r2SCAN predicts that Ir2SrGeAs (space group I4mm, tetragonal) has a colour CIELAB (L*) of 72, a colour CIELAB (a*) of 3, a colour CIELAB (b*) of 5 and a colour CIELAB (C*) of 6.
r2SCAN gives Y2AuIn8 (space group P4/mmm) a colour CIELAB (L*) of 86, a colour CIELAB (a*) of 0.00, a colour CIELAB (b*) of 1 and a colour CIELAB (C*) of 1.
r2SCAN gives Pt7ZrGe2 (space group I4/mmm, tetragonal) a colour CIELAB (L*) of 82, a colour CIELAB (a*) of -3, a colour CIELAB (b*) of 2 and a colour CIELAB (C*) of 3.
r2SCAN+rVV10 gives CaSb3 (space group C2/m, monoclinic) a colour CIELAB (L*) of 79, a colour CIELAB (a*) of -2, a colour CIELAB (b*) of -1 and a colour CIELAB (C*) of 2.
r2SCAN predicts that Ta8Mn (space group I4/mmm) has a colour CIELAB (L*) of 76, a colour CIELAB (a*) of 3, a colour CIELAB (b*) of 2 and a colour CIELAB (C*) of 4.
r2SCAN gives Ir2RuCr (space group P4/mmm, tetragonal) a colour CIELAB (L*) of 85, a colour CIELAB (a*) of -1, a colour CIELAB (b*) of -2 and a colour CIELAB (C*) of 2.
r2SCAN predicts that Ni7TaP2 (space group I4/mmm, tetragonal) has a colour CIELAB (L*) of 80, a colour CIELAB (a*) of 4, a colour CIELAB (b*) of 4 and a colour CIELAB (C*) of 6.
r2SCAN gives Sc5CN4 (space group I4/m) a colour CIELAB (L*) of 60, a colour CIELAB (a*) of 2, a colour CIELAB (b*) of 4 and a colour CIELAB (C*) of 5.
r2SCAN gives La3Al5 (space group Cmcm) a colour CIELAB (L*) of 78, a colour CIELAB (a*) of -1, a colour CIELAB (b*) of 2 and a colour CIELAB (C*) of 2.
r2SCAN predicts that Ca2Pt2Sn (space group C2/c) has a colour CIELAB (L*) of 76, a colour CIELAB (a*) of 0.00, a colour CIELAB (b*) of 3 and a colour CIELAB (C*) of 3.
r2SCAN predicts that In6Ni3La (space group Pmmn, orthorhombic) has a colour CIELAB (L*) of 78, a colour CIELAB (a*) of 1, a colour CIELAB (b*) of 1 and a colour CIELAB (C*) of 1.
r2SCAN predicts that Cu3PdCa2P4 (space group P-4m2, tetragonal) has a colour CIELAB (L*) of 66, a colour CIELAB (a*) of 13, a colour CIELAB (b*) of -1 and a colour CIELAB (C*) of 13.
r2SCAN gives Nb3Hf (space group Immm, orthorhombic) a colour CIELAB (L*) of 78, a colour CIELAB (a*) of 5, a colour CIELAB (b*) of 3 and a colour CIELAB (C*) of 6.
r2SCAN gives RuCr2V3 (space group P4/mmm, tetragonal) a colour CIELAB (L*) of 82, a colour CIELAB (a*) of 0.00, a colour CIELAB (b*) of 0.00 and a colour CIELAB (C*) of 0.00.
r2SCAN gives Ni5SrGe3 (space group Cmcm, orthorhombic) a colour CIELAB (L*) of 79, a colour CIELAB (a*) of 2, a colour CIELAB (b*) of 4 and a colour CIELAB (C*) of 5.
r2SCAN predicts that Ga3Ti (space group Pm-3m, cubic) has a colour CIELAB (L*) of 78, a colour CIELAB (a*) of -8, a colour CIELAB (b*) of 2 and a colour CIELAB (C*) of 8.
r2SCAN+rVV10 predicts that PdY4Te2Se (space group P2/m, monoclinic) has a colour CIELAB (L*) of 57, a colour CIELAB (a*) of 4, a colour CIELAB (b*) of -7 and a colour CIELAB (C*) of 8.
r2SCAN gives Ta4GeSiC2 (space group P-6m2, hexagonal) a colour CIELAB (L*) of 80, a colour CIELAB (a*) of -5, a colour CIELAB (b*) of 7 and a colour CIELAB (C*) of 9.
r2SCAN gives Co4TaMg (space group F-43m, cubic) a colour CIELAB (L*) of 79, a colour CIELAB (a*) of 2, a colour CIELAB (b*) of 0.00 and a colour CIELAB (C*) of 2.
r2SCAN predicts that LaCuPb (space group P63/mmc) has a colour CIELAB (L*) of 72, a colour CIELAB (a*) of -1, a colour CIELAB (b*) of 2 and a colour CIELAB (C*) of 3.
r2SCAN gives La3CO2 (space group P-3m1, trigonal) a colour CIELAB (L*) of 51, a colour CIELAB (a*) of 0.00, a colour CIELAB (b*) of 4 and a colour CIELAB (C*) of 4.
r2SCAN predicts that Al6MoNb (space group P4/mmm, tetragonal) has a colour CIELAB (L*) of 77, a colour CIELAB (a*) of 0.00, a colour CIELAB (b*) of -2 and a colour CIELAB (C*) of 2.
r2SCAN predicts that In4Au4Ca3 (space group Immm, orthorhombic) has a colour CIELAB (L*) of 78, a colour CIELAB (a*) of 2, a colour CIELAB (b*) of 0.00 and a colour CIELAB (C*) of 2.
r2SCAN predicts that YCu11Al (space group C2/m) has a colour CIELAB (L*) of 84, a colour CIELAB (a*) of 5, a colour CIELAB (b*) of 4 and a colour CIELAB (C*) of 6.
r2SCAN predicts that Ni2La5Ge5 (space group C2/m, monoclinic) has a colour CIELAB (L*) of 74, a colour CIELAB (a*) of 0.00, a colour CIELAB (b*) of 1 and a colour CIELAB (C*) of 1.
r2SCAN predicts that Os3BaCs2O12 (space group R-3m, rhombohedral) has a colour CIELAB (L*) of 52, a colour CIELAB (a*) of 1, a colour CIELAB (b*) of -20 and a colour CIELAB (C*) of 20.
r2SCAN predicts that Sn4AuCu3Ca2 (space group P-4m2, tetragonal) has a colour CIELAB (L*) of 73, a colour CIELAB (a*) of 14, a colour CIELAB (b*) of -3 and a colour CIELAB (C*) of 14.
r2SCAN predicts that Rh5Y4Sr (space group P4/mmm, tetragonal) has a colour CIELAB (L*) of 73, a colour CIELAB (a*) of 5, a colour CIELAB (b*) of 11 and a colour CIELAB (C*) of 12.
r2SCAN predicts that Ru4SrP3 (space group P4/mmm, tetragonal) has a colour CIELAB (L*) of 72, a colour CIELAB (a*) of 5, a colour CIELAB (b*) of -1 and a colour CIELAB (C*) of 5.
r2SCAN predicts that Al3RhSc2YSi2 (space group Amm2, orthorhombic) has a colour CIELAB (L*) of 75, a colour CIELAB (a*) of 2, a colour CIELAB (b*) of -2 and a colour CIELAB (C*) of 3.
r2SCAN gives Sc6CSe5 (space group C2/m, monoclinic) a colour CIELAB (L*) of 50, a colour CIELAB (a*) of 9, a colour CIELAB (b*) of -8 and a colour CIELAB (C*) of 12.
r2SCAN predicts that InPd3Sc2 (space group P-3m1, trigonal) has a colour CIELAB (L*) of 67, a colour CIELAB (a*) of 13, a colour CIELAB (b*) of 8 and a colour CIELAB (C*) of 16.